Calculations on the monoclinic Y2Pt2In3 (110) surface [C2/m] (11.9 Å film) with r2SCAN yield a surface formation energy of 1.25 J/m^2. With PBEsol, we obtain for the rhombohedral AuCoO2 (11-20) surface [R-3m] (12.9 Å film) (remark: doubtful) a surface formation energy of 1.46 J/m^2. Calculations on the orthorhombic V2AuS4 (110) surface [Imm2] (9.2 Å film) with HSE12s (remark: doubtful: it includes the strain energy of another functional's geometry) yield a surface formation energy of 0.80 J/m^2. Calculations on the tetragonal Ru3RhAl4 (100) surface [I4/mmm] (4.2 Å film) with HSE06 (remark: doubtful: it includes the strain energy of another functional's geometry) yield a surface formation energy of 2.60 J/m^2. With PET-OMAD-S (machine-learned potential), we obtain for the (110) surface of ScIrBi [F-43m] (4.5 Å film) a surface formation energy of 1.06 J/m^2. With vdW-DF3-opt1, we obtain for the (110) surface of Cu5P2 [Ibam] (10.2 Å film) (remark: doubtful: it includes the strain energy of another functional's geometry) a surface formation energy of 1.13 J/m^2. With WC, we obtain for the hexagonal Sc3Pt3CuGe2 (10-10) surface [P-62m] (22.7 Å film) (remark: doubtful: it includes the strain energy of another functional's geometry) a surface formation energy of 1.86 J/m^2. With HSE06, we obtain for the monoclinic Ta2W4Mo (010) surface [Cm] (6.7 Å film) (remark: doubtful: it includes the strain energy of another functional's geometry) a surface formation energy of 3.58 J/m^2. Calculations on the (11-20) surface of HfZr2TiN4 [P3m1] (4.6 Å film) with r²SCAN+SOC (remark: doubtful: it includes the strain energy of another functional's geometry) yield a surface formation energy of 2.57 J/m^2. With PBEsol+U, we obtain for the orthorhombic H2MnOCl2 (100) surface [Pnma] (8.9 Å film) (remark: doubtful: it includes the strain energy of another functional's geometry) a surface formation energy of 0.30 J/m^2. Calculations on the hexagonal ScRuSi (10-10) surface (11.9 Å film) with HISS+SOC (remark: doubtful: it includes the strain energy of another functional's geometry) yield a surface formation energy of 2.54 J/m^2. Calculations on the tetragonal BaNiSi (100) surface [P4/nmm] (4.0 Å film) with MACE-MPA-0 (machine-learned potential) yield a surface formation energy of 0.63 J/m^2. Calculations on the (010) surface of SrW2O6 [C2/m] (8.8 Å film) with HSE06 yield a surface formation energy of 0.88 J/m^2. Calculations on the rhombohedral MgTiN2 (10-10) surface [R-3m] (4.3 Å film) with r2SCAN yield a surface formation energy of 2.97 J/m^2. Calculations on the tetragonal Pt5Cu4 (110) surface [I4/mmm] (11.4 Å film) with HSE06 (remark: doubtful: it includes the strain energy of another functional's geometry) yield a surface formation energy of 1.78 J/m^2. With r2SCAN, we obtain for the orthorhombic CrIr5 (010) surface [Cmmm] (17.0 Å film) (remark: doubtful: it includes the strain energy of another functional's geometry) a surface formation energy of 2.94 J/m^2.